DFT results

According to r2SCAN, Ba3(PO4)2 in R-3m has a net magnetization of 0.00 Bohr magnetons per atom.

According to r²SCAN+D4, Sc4SbTe3 in P63/mmc, #194 has a density ρ of 5.60 g/cc, an E_hull (compound itself excluded from the hull) of -3 meV atom⁻¹ and a density of states at the Fermi level of 0.49 per eV per atom.